[GGA-PBEsol] LaFeGe (P-62m), same cell size and shape as ScFeGe: calculated band gap = 0.00 eV
[LDA] h-BN, uniaxially strained by +1.6% along [11-20], zero transverse strain: calculated band gap = 3.32 eV [experiment: unstrained BN (hexagonal, P63/mmc): band gap 5.9 eV]
[LDA] WO2 (P63/mmc): calculated band gap = 0.93 eV
[HSE06@PBE] ordered Ge0.5Si0.5O2 (P63), -1% biaxial strain parallel to (0001): calculated band gap = 6.15 eV
[HSEsol] Y2TiSiO7 (Cm): calculated band gap = 6.13 eV
[GGA-PBE] ramsdellite TiO2 (Pnma): calculated band gap = 2.52 eV [experiment: TiO2 (phase not stated): band gap 3.2 eV]
[GGA-PBE] CaAgAs (P63/mmc): calculated band gap = 0.00 eV
[revPBE] VTa2C3 (P-3m1), same cell size and shape as HfTa2C3: calculated band gap = 0.00 eV
[HSE06@PBE] PbGeO2 (Cm), under an applied pressure of 1 GPa: calculated band gap = 2.22 eV
[HSEsol] double perovskite Ba2FeMoO6 (Fm-3m): calculated band gap = 0.00 eV
[revPBE] chalcopyrite ZnSnAs2 (I-42d): calculated band gap = 0.00 eV [experiment: band gap 0.73 eV (chalcopyrite, 300 K)]
[GGA-PBEsol] ScZrTaV (Pmm2): calculated band gap = 0.00 eV